r²SCAN run on In7 P4 Sb3 [P1, no. 1], neutral In on the P site (site 3 of 4), 28 atoms per supercell finished: mean outward relaxation of the nearest neighbours around the defect = 0.160 angstrom, maximum displacement of a host atom from its unrelaxed position = 0.243 angstrom